DFT results

1. amorphous InGaZnO4 with a low mass density of 5.24 g cm⁻³, Zn atom (bonded to 4 O; 3.00 Å from the defect) at an O vacancy holding two H (charge +2; as one H on metal and a hydroxyl; the missing O was bonded to 2 In and 2 Zn; nearest metals Zn at 1.9 Å, Zn at 2.0 Å, In at 2.3 Å, In at 2.7 Å and Ga at 3.5 Å): r2SCAN (remark: not checked against measurements; a learned potential made the glass; without the cell's charged background, about 0.2 eV higher per unit of positive charge; with the core hole its sign may differ) initial-state Zn 1s binding-energy shift (relative to its element's mean in the defect-free film) 0.31 eV, initial-state Zn 1s binding-energy shift (relative to the same atom without the defect) -0.04 eV